Within DFT (r2SCAN), a Zn atom (bonded to 6 O at 2.05 to 2.33 Å) in amorphous oxide with a metal composition of In:Ga:Zn = 4:1:1 (quenched sample no. 1, free of defects) (remark: such values missed their lab check; a learned potential made the glass) is found to have a ⁶⁷Zn NQCC (C_Q) of 10.4 MHz and an asymmetry ηQ of the quadrupole coupling tensor of 0.80.

the reaction CH3CHCH2* → CH3CHCH* + H* on Si-terminated hexagonal MoSi2(10-11) was studied in rev-vdW-DF2 (remark: not checked against measurements), where its reaction energy with each species adsorbed separately equals 0.09 eV.